r2SCAN predicts that the hydrogen interstitial complexed with arsenic replacing tellurium in CdTe (q = 0, C3v) has a length of the H–As bond at the defect center in a supercell of 64 lattice sites with single-k-point sampling of 1.532 angstrom and a total spin moment m_spin of 0 μ_B.